Calculated properties

Calculations on interstitial Co in diamond-cubic Ge (Fd-3m) (charge +1, 2 unpaired electrons, no free-carrier scattering, 1e20 defects/cm³) with HSE06 (partly with r²SCAN force constants) + T-matrix and Boltzmann transport (remark: the same calculation in r2SCAN missed its lab check on dopants that give free carriers; leaves out scattering by the defect's spin or reorientation) yield a phonon thermal conductivity at room temperature including only the defect's force-constant perturbation and not its mass of 58.7 W/(m K).

Calculations on Fe_Ga in α-Ga2O3 (charge state +2, 3 unpaired electrons, free-carrier scattering neglected, directionally averaged) with PBEsol (partly with r²SCAN force constants) + T-matrix and Boltzmann transport (remark: the same calculation in r2SCAN missed its lab check on dopants that give free carriers; the defect's scattering is probably a little low; leaves out scattering by the defect's spin or reorientation) yield a kL (300 K, defect conc. 1e17 cm⁻³) of 15.2 W/(m K), a κL at room temperature with 1 × 10¹⁸ defects/cm³ of 15.2 W/(m K), a κ_lat(300 K) at a defect concentration of 1×10¹⁹ cm⁻³ of 15.1 W/(m K), a κ_latt(300 K) at a defect concentration of 1×10²⁰ cm⁻³ of 13.8 W/(m K) and a 300 K lattice thermal conductivity at a defect density of 1E21 cm-3 of 9.16 W/(m K).

With r²SCAN + T-matrix and Boltzmann transport, we obtain for As on O's site in ZnInGaO4 (R3m) (ordered model, (1 Ga + 3 Zn)-coordinated O site, neutral, 1 unpaired electron, averaged over directions) (remark: this method missed its lab check; leaves out scattering by the defect's spin or reorientation; rough, as it's largely extrapolated to long waves; the real, disordered material conducts heat much less well) a 300 K lattice thermal conductivity at a defect density of 1E21 cm-3 of 6.04 W/(m K).

With HSE06 (partly with r²SCAN force constants) + T-matrix and Boltzmann transport, we obtain for Cr_In in zinc-blende InAs (q = +1, S = 2/2, without phonon–carrier scattering, n_def = 1×10²⁰ cm⁻³) (remark: the same calculation in r2SCAN missed its lab check on dopants that give free carriers; the defect's scattering is probably a little low; leaves out scattering by the defect's spin or reorientation) a lattice contribution to thermal conductivity at room temperature including boundary scattering with Lb = 20 nm of 2.81 W/(m K), a lattice contribution to thermal conductivity at room temperature including boundary scattering with Lb = 100 nm of 5.63 W/(m K) and a lattice contribution to thermal conductivity at room temperature including boundary scattering with Lb = 1000 nm of 10.8 W/(m K).